DFT results

amorphous multicomponent oxide with In, Ga and Zn cations in a mole ratio of 3:2:1, O atom (neighbours Ga at 1.90 Å (which has 5 O), Zn at 1.93 Å (4 O), Zn at 1.97 Å (5 O), In at 2.64 Å (5 O); 2.66 Å from the defect) at an O vacancy (charge +2; the missing O was bonded to 2 In, 1 Ga and 1 Zn; nearest metals In at 2.4 Å, In at 2.5 Å, Ga at 2.6 Å, Zn at 2.9 Å and Zn at 3.0 Å), 1 eV broadening, energy scale calibrated to ZnO's measured peak; r2SCAN with half a core hole (remark: such values missed their lab check; a learned potential made the glass); rising-edge energy at 0.25 Mb in the O K-edge absorption spectrum 531.89 eV; intensity-weighted mean energy of the O K-edge absorption (528–548 eV) 538.92 eV; O K-edge XAS peak position (1st of 2 peaks) 534.9 eV; photon energy of O K-edge absorption peak 2 of 2 540.3 eV
hydroxylated (-111) face of monoclinic-phase HfO2 bearing 2.3 terminal and 2.3 bridging OH groups per square nanometer, C atom (bonded to 4 C) of intact adsorbed dicobalt hexacarbonyl tert-butylacetylene, coverage 0.76 per nm²; r2SCAN on r2SCAN+rVV10 geometries (remark: less sure, as electrons probably drifted into a level that the hole pulls down); Bader charge of C with the core hole (hole charge included) -1.01 e; Bader electrons gained by the adsorbate upon core-hole creation (overestimates the charge transfer) 0.08
amorphous In-Ga oxide (In:Ga = 1:2), O atom (neighbours Ga at 1.86 Å (which has 6 O), Ga at 1.96 Å (6 O), In at 2.10 Å (6 O), Ga at 2.16 Å (5 O)), defect-free, quenched sample 1, 1 eV broadening, energy scale calibrated to ZnO's measured peak; r2SCAN with a full core hole (remark: such values missed their lab check; a learned potential made the glass); rising-edge energy at 0.25 Mb in the O K-edge absorption spectrum 532.45 eV; intensity-weighted mean energy of the O K-edge absorption (528–548 eV) 539.49 eV; O K-edge XAS peak position (1st of 3 peaks) 534.7 eV; photon energy of O K-edge absorption peak 2 of 3 540.6 eV; O K-edge absorption peak energy (3rd of 3 peaks) 543.8 eV
O vacancy near the interface of an Al2O3 and SiO2 bilayer on Si(001), Al2O3 outermost, 0.9 Å into the amorphous SiO2 from interface 4, the lower (001) face of Si against SiO2, at a site bonded to 2 Si; r2SCAN (remark: one site in one model; shallow levels aren't counted); defect charge stable across the Si bandgap 0.00 e
V_N + 2H defect close to the interface of Si3N4 on the polar faces of GaN, 1.4 Å into the amorphous Si3N4 from interface 2, the N face, (000-1), of GaN against Si3N4; r2SCAN (remark: one site in one model; the passivant doesn't stay bonded at the defect; the same calculation in HSE06 missed its lab check); Et − Ev (+3/+1), GaN 1.06 eV
reaction Sc(N(CH3)2)3(g) + 1/3 Si3H8(g) → ScSi(s) + 3 CH3NCH2(g) + 17/6 H2(g); optB88-vdW//rev-vdW-DF2 (remark: this method missed its lab check, putting depositions too far uphill); reaction energy (electronic) 2.72 eV; free energy change of the reaction at 200 °C, 1 bar of each gas -0.55 eV; free energy change of the reaction at 300 °C, 1 bar of each gas -1.12 eV; free energy change of the reaction at 400 °C, 1 bar of each gas -1.70 eV
β-Si3N4(0001) with 6.0 × 10¹⁴ Si-H and 6.0 × 10¹⁴ NH cm⁻², etch step (*N)2(*NH)SiH + HF(g) + HF(g) → (*N)2(*NH)SiF + HF(g) + H2(g) (HF replacing H, with a second HF as the proton's relay), 1.50 nm² cell; r2SCAN+rVV10; Si-F distance at the transition state (a bond that the reaction forms) 2.04 Å; F-H distance at the transition state (a bond that the reaction forms) 1.14 Å; H-H distance at the transition state (a bond that the reaction forms) 0.86 Å; transition-state F-H bond length, shorter of the two bonds broken 1.14 angstrom; F-H distance at the TS (longer of the two bonds cleaved) 1.34 angstrom; silicon–hydrogen separation in the transition state for the bond that breaks 1.67 angstrom
germanium (Ge), sulfur–vacancy pair (V_Ge–S_Ge), net spin 1 μB at charge -1 and 0 μB at charge -2; DD-r2SCAN (remark: less sure for a partly filled level; depends on the cell's size); configuration-coordinate difference ΔQ between the q = -1 and q = -2 equilibrium geometries 1.58 amu^½ Å; largest single-atom relaxation between charge states -1 and -2 0.06 angstrom